Computed values

## amorphous In-Zn oxide (In:Zn = 5:1), O atom (bonded to 3 In and 1 Zn; to 1 In and 3 Zn without the defect; 1.55 Å from the defect) at interstitial H (charge -1; as a hydroxyl; nearest metals Zn at 2.4 Å, Zn at 2.4 Å, Zn at 2.5 Å, In at 2.5 Å and In at 3.1 Å)
LAK on r2SCAN geometries results
remark: such values missed their lab check; a learned potential made the glass; metals trap two of the electrons, and in HSE06 such forms are almost never as stable as charge +1; includes a lasting rearrangement of the glass
¹⁷O quadrupole coupling C_Q (eQV_zz/h): 1.68 MHz

## (101) facet of SiO2 (α-cristobalite) terminated by NH2 at an areal density of 4.9 nm⁻², band of the symmetric N-H stretch of weakly hydrogen-bonded NH2 bonded to Hf and Si (one mode per cell) at the reacting site after the step N-H* + HfCl4 → N-HfCl3* + HCl, 1.6 nm² surface cell
PBEsol results
remark: one of several forms of this termination; the product may have lower forms
mean bond distance of the stretching bonds: 1.036 Å

## wet-etch step in which aqueous NH2O⁻ breaks the Si-H bond of SiGe (modeled as the cluster SiH2(GeH3)-H), plus 3 explicit H2O, etchant conc. 1 M, proceeding associatively
PBE0-D3(BJ)/SMD//B3LYP-D4 results
remark: this method missed its lab check; the change with temperature is unreliable
base-10 logarithm of the per-bond Eyring rate in s⁻¹ at 80 °C and an etchant concentration of 1 mol L⁻¹: 1.2

## cubic diamond (C), interstitial H adjacent to substitutional S, charge -1, Cs symmetry, local vibrational mode: the highest of 3, mainly a stretch of S-H
r2SCAN results
harmonic frequency ω: 3116 cm^-1
harmonic frequency with the defect's H replaced by D: 2229 cm^-1
harmonic vibrational wavenumber after ³²S → ³⁴S substitution of one S atom 1.28 Å from the H of the defect: 3114 cm^-1

## Cu3Al (Pmmn), free-standing 0.6 nm diameter [010] nanowire, with the a axis shorter than b, 12 atoms per repeat, as Al3Cu9, 300 K, current along the wire
r2SCAN results
remark: not checked against measurements; partly reconstructed from the ideal cut
G_ball: 4.61 G₀
ballistic conductance per unit cross-sectional area: 1.27 ×10¹⁵ S/m²
ballistic G/A as a fraction of the bulk value: 1.35
σ/σ_bulk (same constant τ): 0.969

## N vacancy decorated with 2 F atoms in the interfacial region of HfO2 on GaN(0001), depth 1.5 Å in the GaN, Ga-polar (0001) face against HfO2, interface 1
r2SCAN results
remark: one site in one model; shallow levels aren't counted; includes a wider rearrangement of the stack
thermodynamically stable charge state for all Fermi levels in the GaN gap: 1 e

## P-4m2 GaAlAs2 with 3.4×10²⁰ Cd atoms/cm³ occupying 3.12% of the Ga positions, ordered-alloy model without spin-orbit coupling, periodic arrangement of neutral dopant atoms, undoped bulk r2SCAN cell dimensions
LAK on r2SCAN geometries results
remark: not checked against measurements
doping-induced valence band edge shift (aligned at the host cores): 0.094 eV
valence-band-edge spectral weight after doping: 84 %
cadmium character of the valence band edge: 4.0 %
conduction-band shift ΔE_c relative to the undoped crystal, aligned at the host cores: 0.039 eV
fraction of spectral weight preserved at the conduction band edge: 95 %
Cd contribution to the conduction band minimum: 0.2 %

## tetragonal Nb4N3 (I4/mmm), Ga in solid solution, chemical potentials bounded by the elemental phases or spontaneous vacancy formation, competing compounds not considered
RPBE on r2SCAN geometries results
remark: not checked against measurements
equilibrium activation energy for diffusion by the interstitial mechanism, relative to its most stable site (Nb-rich limit): 4.76 eV
equilibrium activation energy for diffusion by the interstitial mechanism, relative to its most stable site (N-rich limit): 6.13 eV